First-principles data

| Formula | Space group | Functional | Lattice constant a [Å] | Lattice constant c [Å] |
|---|---|---|---|---|
| Na2PbMnBr6 | R3 | r2SCAN meta-GGA | 7.293 | 19.72 |